DFT results

* rhombohedral HfNb4CN4 (R3m, No. 160): PBEsol+DMFT largest screened d-shell local moment in the paramagnetic phase 0.071 μB, largest unscreened (instantaneous) d-shell local moment 1.637 μB, mass enhancement m*/m 1.084
* Fe2In (P-3m1), on the lattice of Fe2Al: DFT-PBEsol compression modulus 316 GPa
* Na2BeGeAs2 (P3m1): AK13 (remark: doubtful) CBM effective mass 0.98 m0
* Pb2CdSn2S5 (R-3m), +1% biaxial strain in the (0001) plane, other dimensions held: DFT-r2SCAN calculated minimum direct band gap 0.525 eV
* orthorhombic Na2CuSbS4 (Amm2, No. 38), (001)-plane biaxial strain: -3%: MACE-MPA-0 (machine-learned potential) (remark: doubtful: it relaxed to a cell whose proportions differ from the given one's by over 8%) elastic strain energy 3.248 meV/atom, average in-plane stress (σxx + σyy)/2 (tensile > 0) -0.629 GPa
* tetragonal Sr2PtZn3Ga4 (P-4m2, No. 115): DFT-r2SCAN enthalpy of formation -0.51 eV atom⁻¹
* tetragonal Zr2GeAs3 (P-4m2, No. 115): SG4 volume 18.4 Å³ per atom
* tetragonal ZrCoGa5 (P4/mmm, No. 123): PBEsol+SOC DOS within ~0.2 eV of EF 0.377 states/eV per atom
* orthorhombic Pd2Pt6Si (Immm, No. 71): PET-MAD-S 1.6 (machine-learned potential) volume 14.9 Å³ per atom
* orthorhombic MgF2 (Cmce, No. 64): GW (G₀W₀@HSE06) calculated bandgap energy 12.09 eV; vs measured: MgF2 (P42/mnm): band gap = 12.2 eV
* rhombohedral Sr2SbTaO6 (R-3, No. 148), pressurized to 6 GPa: HSE06@PBE calculated minimum direct band gap 2.429 eV
* tetragonal Zr2N2O (I4/mmm, No. 139), (100) in-plane biaxial strain of +3%, no out-of-plane cell relaxation: evGW0@r2SCAN calculated bandgap energy 3.00 eV
* rhombohedral VCrO2 (R-3m, No. 166): SOGGA (remark: not the ground state) volume 10.0 Å³ per atom
* monoclinic LaPtAl (C2/m, No. 12): DFT-PBEsol ΘD (elastic) 233.0 K
* TeAsI (P3m1): rev-vdW-DF2 enthalpy of formation -0.27 eV atom⁻¹
* orthorhombic YCu2BiO2Se2 (Cmm2, No. 35), Cmm2-type ordering: DFT-r2SCAN enthalpy of formation -1.48 eV atom⁻¹
* Co6Pt2SiGe3 (P3m1): DFT-PBEsol enthalpy of formation -0.25 eV atom⁻¹
* orthorhombic MgCdSn2O4 (Cmmm, No. 65): PET-OMat-S (machine-learned potential) compression modulus 91 GPa
* tetragonal Ti6Ga2C (P4/mmm, No. 123): PET-OMat-S (machine-learned potential) G_Hill 67.03 GPa, E_VRH 171.0 GPa, C11 225.2 GPa, C12 85.81 GPa, C13 87.51 GPa, C33 177.5 GPa
* tetragonal Sr2ZrPd3Sb4 (P-4m2, No. 115): optPBE-vdW enthalpy of formation -0.76 eV atom⁻¹
* triclinic C2H18CdN2O12S2 (P-1, No. 2), pressurized to 1 GPa: rVV10 (remark: doubtful: the cell isn't fully relaxed) directionally averaged hole effective mass (harmonic mean) 3.961 m0
* TiVO4 (Pmn21): DFT-r2SCAN volume 11.0 Å³ per atom
* cubic Zr3InN (Pm-3m, No. 221), under uniaxial strain of -3% in the [001] direction: rSCAN calculated bandgap energy 0.00 eV
* hexagonal Fe6GaGe (P-6m2, No. 187): PET-OMat-S (machine-learned potential) (remark: without LO-TO splitting) highest-frequency Γ mode without LO–TO splitting 284 cm⁻¹
* tetragonal MnCuGa2 (P4/mmm, No. 123): PBEsol+DMFT largest screened d-shell local moment in the paramagnetic phase 2.516 μB, largest unscreened (instantaneous) d-shell local moment 2.939 μB
* CaLa2SiO6 (R-3): N12 calculated bandgap energy 3.50 eV
* rhombohedral Ag3AsSe3 (R3c, No. 161), using the Ag3AsS3 cell parameters: DFT-r2SCAN CBM effective mass 0.29 m0
* tetragonal BaPbMnO4 (I4mm, No. 107): mBJ net spin moment 0.00 Bohr magnetons per atom
* rhombohedral Y6IrO12 (R-3, No. 148), under uniaxial strain of +1.5% in the [0001] direction: DFT-HSE06 largest atomic spin magnetic moment 1.757 μB
* tetragonal Pu2InGa (P4/mmm, No. 123): BEEF-vdW enthalpy of formation -0.38 eV atom⁻¹
* tetragonal Pb4CdS4Te (I4/m, No. 87): DFT-r2SCAN (remark: doubtful) directionally averaged hole effective mass (harmonic mean) 0.454 m0
* tetragonal Ba4Zr3TiO12 (P4/mmm, No. 123): HSE03 calculated bandgap energy 2.93 eV